crystal, space group, system, method, work function Φ [eV]
Ge1 Nb1 Sc1(001) surface, P4/nmm, t_film = 7.4 Å, r²SCAN+SOC, 2.48
Cu5 Pt7(010) surface, C2/m, t_film = 12.1 Å, PBEsol, 5.11
Ba1 Ge1 Pd2(11-20) surface, R-3m, t_film = 8.7 Å, HSE06, 3.15
Cu1 Mg2 Ni1(110) surface, Fm-3m, t_film = 6.5 Å, LDA, 3.83
Mo4 Ta1 Ti1(010) surface, Cmmm, t_film = 14.3 Å, r²SCAN+SOC, 3.91
BaMgAu2Zn, I-4m2, "(100) surface, 6.5 Å film", r²SCAN, 3.29
SrRhGa, P4/nmm, "(100) surface, 13.1 Å film", r²SCAN+SOC, 2.94
O1 Ta1(110) surface, Pm-3m, t_film = 6.9 Å, HISS, 3.21